Calculated properties

- Ca2InGaN2 in P4mm, neutral Ga vacancy, 24-atom cell: PBEsol electronic DOS in a window of about ±0.4 eV centered on the Fermi energy 0.327 states/eV per atom
- Sc2RhGa8 in Cmmm, neutral Ga vacancy (site 3 of 3), 33-atom cell: r²SCAN+D3(BJ) electronic DOS in a window of about ±0.4 eV centered on the Fermi energy 0.323 states/eV per atom
- MgY2CoC in P4/mmm, Pd substituting for Co, 25% Pd: r2SCAN electronic DOS in a window of about ±0.4 eV centered on the Fermi energy 0.598 states/eV per atom
- Ba5O14V5 in P-3m1, #164: BEEF-vdW electronic DOS in a window of about ±0.4 eV centered on the Fermi energy 0.428 states/eV per atom, spin polarisation in the vicinity of the Fermi level 41.25 %, largest single-site spin moment (m_max) 1.859 μ_B
- BaO12W4 in Im-3m, #229, neutral point defect O(i), 34 atoms/cell: r2SCAN electronic DOS in a window of about ±0.4 eV centered on the Fermi energy 0.364 states/eV per atom
- Mo4NbP6Ta in P-6m2, #187: PBEsol electronic DOS in a window of about ±0.4 eV centered on the Fermi energy 0.420 states/eV per atom
- Ca2IrRh3 in R-3m, neutral Ir vacancy, 24-atom cell: LDA (remark: doubtful: the average over energy may be far from the value at the Fermi level itself, and can even change the other way) electronic DOS in a window of about ±0.4 eV centered on the Fermi energy 1.077 states/eV per atom
- Sc5Cu2 in C2/c, neutral He interstitial, 28-atom cell: HISS electronic DOS in a window of about ±0.4 eV centered on the Fermi energy 0.533 states/eV per atom